Calculated properties

formula, system, theory, remark, "C 1s binding energy (referenced to the vacuum level of the adsorbate-free surface, calibrated to one measured line) [eV]"
"hydroxyl-terminated monoclinic HfO₂ (-111) (terminal OH: 2.3 nm⁻², bridging OH: 2.3 nm⁻², H₂O: 2.3 nm⁻²)", "C atom (in C8H25N4Sn; bonded to 3 H and N; C-N 1.47 Å; one of 2 alike) of reacted Sn(NMe2)4 (turned into C8H25N4Sn (with H from the slab, on Hf and O)), at a coverage of 0.76/nm²", PBEsol ΔSCF on r²SCAN+rVV10 geometries, "its lab check passed, but had no case like this; other products may be lower", 290.72
low-cristobalite SiO₂ (101) facet carrying trimethylsilyloxy groups at 2.4/nm² and OH at 2.4/nm², "C atom (in C2H2; bonded to H and C, and to Si of the surface) of reacted C2H2 (turned into C3H5 (with CH3 from the slab, on Si)), at a coverage of 0.61/nm²", PBEsol ΔSCF on r²SCAN+rVV10 geometries, "its lab check passed, but had no case like this; one of several forms of this termination; other products may be lower", 288.46